Simulation summary

PBEsol predicts that TaWMo2 [C2/m, monoclinic] has a density of electronic states g(E) within roughly 0.2 eV on either side of the Fermi level of 0.409 states/eV per atom, an average band velocity magnitude at E_F of 7.622 10⁵ m/s, a Hill shear modulus of 121.0 GPa, a polycrystalline Young's modulus (Hill) of 316.4 GPa, a free-carrier plasma energy averaged over all directions of 7.082 eV and a ⟨ρλ⟩ (orientational average) of 9.121 10⁻¹⁶ Ω m².